{"formula": "K2PbSeTe", "sg": "No. 11", "case": "neutral V_Pb defect, 40 atoms per supercell", "xc": "optB86b-vdW", "remark": "doubtful: the moment doesn't fit the electron count, so bands are partly filled on this k-mesh", "calculated largest eigenvalue gap in the neighborhood of the Fermi level [eV]": 1.294, "calculated energy of the lowest unoccupied state relative to the highest occupied state [eV]": 0.000}
{"formula": "ordered Hg0.2Zn0.8Te", "sg": "No. 44", "xc": "r²SCAN", "atomic volume [Å³ per atom]": 30}
{"formula": "Ta2Mo3(0001)", "sg": "No. 166", "case": "film thickness 4.6 Å", "xc": "AM05", "work function Φ [eV]": 3.2}
{"formula": "HfNb2N(101)", "sg": "No. 129", "case": "film thickness 9.3 Å", "xc": "r2SCAN+SOC", "average DOS within approximately ±0.2 eV of the Fermi level [states/eV per atom]": 0.819}
{"formula": "AuAsTe(001)", "sg": "No. 12", "case": "film thickness 13.1 Å", "xc": "r2SCAN+D3(BJ)", "work function Φ [eV]": 4.6}
{"formula": "RuCoPbO6", "sg": "No. 149", "xc": "optB88-vdW", "average DOS within approximately ±0.4 eV of the Fermi level [states/eV per atom]": 0.556, "degree of spin polarisation around E_F [%]": 13.91, "largest local magnetic moment (spin contribution) [μB]": 0.673}
{"formula": "TaNi(001)", "sg": "No. 129", "case": "film thickness 5.8 Å", "xc": "PBEsol+DMFT", "calculated E_gap [eV]": 0.0}
{"formula": "Zr3CuAl3Si2", "sg": "No. 157", "case": "Zn_Al defect, 1 out of 9", "xc": "HSE", "average DOS within approximately ±0.4 eV of the Fermi level [states/eV per atom]": 0.304}
{"formula": "FeCoPt(11-20)", "sg": "No. 187", "case": "film thickness 8.2 Å", "xc": "PBEsol+DMFT", "largest long-lived d-shell local moment in the paramagnetic state [μB]": 2.796, "maximum equal-time d-shell moment [μB]": 2.938}
{"formula": "ordered Ba0.75Sr0.25CdSbBr", "sg": "No. 6", "xc": "PET-MAD-S 1.6 (machine-learned potential)", "formation energy per atom [eV/atom]": -1.4}
{"formula": "SrInSn4(010)", "sg": "No. 71", "case": "film thickness 14.0 Å", "xc": "r²SCAN", "work function Φ [eV]": 4.1}
{"formula": "RbSnCl3", "sg": "Amm2", "case": "(010) surface, 11.4 Å film", "xc": "GGA-PBEsol", "remark": "doubtful: the cells may differ in a second way, such as a distortion that only some of them made, so their differences needn't come from the stated change", "surface energy γ [J m-2]": 0.0}
{"formula": "Mn2ZrGe2", "case": "(100) slab, ≈8-Å-thick layer with the outermost Mn substituted by Ti, indices in the ordered crystal's lattice basis", "xc": "r²SCAN", "remark": "doubtful", "calculated E_gap [eV]": 0.0}
{"formula": "MgScAu", "sg": "P-62m", "case": "Pt substituting for Au (next to 3 Mg and 6 Sc), 1 in 9", "xc": "DFT-LDA", "average DOS within approximately ±0.4 eV of the Fermi level [states/eV per atom]": 0.839}
{"formula": "Zr2TiNi4Sb4", "sg": "No. 121", "xc": "r²SCAN", "lattice parameter a [Å]": 6.006, "lattice parameter c [Å]": 11.91}
{"formula": "SrAg2GeSi", "sg": "No. 107", "case": "As_Si defect, 1 out of 5", "xc": "GGA-PBEsol", "average DOS within approximately ±0.4 eV of the Fermi level [states/eV per atom]": 0.291}
{"formula": "V3C", "sg": "No. 63", "xc": "r2SCAN+rVV10", "average DOS within approximately ±0.4 eV of the Fermi level [states/eV per atom]": 0.519}
{"formula": "TaMo2Si6", "sg": "No. 21", "xc": "sX-LDA", "average DOS within approximately ±0.4 eV of the Fermi level [states/eV per atom]": 0.235}
{"formula": "ordered CsHgBrI1.5Cl0.5", "sg": "No. 6", "xc": "GGA-PBEsol", "remark": "doubtful", "harmonic mean of the directional hole effective masses [mₑ]": 1.978}
{"formula": "ordered W0.2Mo0.8S0.8Se1.2", "sg": "No. 8", "xc": "MACE-MPA-0+D3(BJ) (machine-learned potential)", "formation energy per atom [eV/atom]": -0.8}
{"formula": "CoSn2", "sg": "No. 140", "case": "Hf_Co defect, 1 out of 8", "xc": "DFT-LDA", "average DOS within approximately ±0.4 eV of the Fermi level [states/eV per atom]": 0.614}
{"formula": "TaCrGe(10-10)", "sg": "No. 189", "case": "film thickness 11.6 Å", "xc": "GGA-PBEsol", "work function Φ [eV]": 4.5}
{"formula": "GeBi2Te4", "sg": "No. 166", "case": "Ag_Ge defect, 1 out of 4", "xc": "r2SCAN+rVV10", "energy of substitution [eV]": 0.2}
{"formula": "Hf2TiTe6", "sg": "P-31m", "xc": "r2SCAN+rVV10", "calculated E_gap [eV]": 0.0}